4H-SiC(000-1) with one H on each top C atom, after adsorbing 4.1 H per nm², 0.98 nm² cell by r2SCAN+rVV10 (remark: a rebuilt layer, which a real surface needn't reach; from a provisional projection; on the hexagonally stacked one of this polytype's two terraces) => mean H-C ICOHP for added H bonded to 1 C -9.13 eV, ICOBI_avg (H–C) for added H with 1 H–C bonds 0.88